- KCdCl3 (Pnma), gap: G0W0: the Bethe-Salpeter equation (on r²SCAN's bands, from G0W0's gap) calculated first bright exciton energy (based on the G0W0 gap) 5.73 eV
- LiBiO2 (P2_1/c), gap: G0W0: the Bethe-Salpeter equation (on r²SCAN's bands, from G0W0's gap) calculated first bright exciton energy (based on the G0W0 gap) 3.60 eV